{"formula": "Ge3SiTi2 (100)", "sg": "C2, no. 5", "case": "film 8.6 angstroms in thickness", "xc": "DFT (PBEsol)", "electronic DOS in a window of about ±0.2 eV centered on the Fermi energy [states/eV per atom]": 0.519}
{"formula": "Cs5RbCl6 (cesium rubidium chloride)", "sg": "P-3m1, no. 164", "case": "(10-10) surface plane, film 12.6 angstroms in thickness", "xc": "DFT (PBEsol)", "ionization potential [eV]": 5.37}